PBEsol run on Cs₃NaTe [Pm3̄m] finished: ΔHf = -0.51 eV/atom
PBEsol run on Na2BaSrSb2 [P-4m2] finished: static dielectric constant κ = 10.7
HISS run on InBiSbTe [P-1] finished: density of states N(E) averaged over approximately EF ± 0.4 eV = 0.238 states/eV per atom
mTASK run on KTlS₃ [Cmc2₁] (remark: doubtful) finished: directionally averaged hole effective mass (harmonic mean) = 1.483 m_e
PBEsol+DMFT run on VTa₂ [I4/mmm] finished: largest long-lived d-shell local moment in the paramagnetic state = 0.456 μB, largest unscreened (instantaneous) d-shell local moment = 1.889 μB, mass enhancement m*/m = 1.212
HISS run on Ti₃Mo₂Pt [P4/mmm], 6 GPa finished: calculated band gap = 0.00 eV
r2SCAN run on SrPdAg4 [P-6m2] finished: resistivity ρ at 300 K = 6.9 μΩ-cm
PBEsol run on MgZn₃S₄ [P4̄3m], (001) biaxial strain, ε = -1.5% finished: ΔE vs. the undeformed cell = 2.648 meV per atom, average in-plane stress (tensile positive) = -1.241 GPa
PET-OMAD-S (machine-learned potential) run on Zr₃Ti₃Zn₂Si [P6̄2m] finished: ΔHf = -0.36 eV/atom
r²SCAN+rVV10 run on Mg₂MnI₆ [C2/m] finished: net magnetic moment μ = 0.56 μB per atom
SCAN run on GeSb₂Se₄ [R3̄m], -1.5% uniaxial deformation along [0001] finished: calculated smallest valence-to-conduction band gap at the same k-point = 0.157 eV
r2SCAN run on Cu₁₀CoNi [I4/mmm], at the lattice parameters of Ir₁₀CoNi finished: mean distance to the closest neighbouring atom = 2.666 angstrom, ⟨d⟩ from the Cu site to its 12 NNs = 2.688 angstrom
PBEsol run on YSc2InN4 [Cmmm], +0.5% biaxial strain in the (001) plane finished: lowest optical-branch frequency at the BZ center (negative for an imaginary mode) = 110.9 cm^-1
r2SCAN run on Cs₂K₂BeBi₂ [R3̄m] finished: directionally averaged hole effective mass (harmonic mean) = 1.322 m_e
r²SCAN+SOC run on Rb₂BiSbO₄ [C2], +3% uniaxial deformation along [100], cell otherwise fixed finished: ΔE vs. the undeformed cell = 2.754 meV per atom, applied uniaxial stress (σ > 0 for tension) = 1.337 GPa
revM06 run on GaAl₂Sb₃ [Imm2] finished: calculated smallest valence-to-conduction band gap at the same k-point = 2.788 eV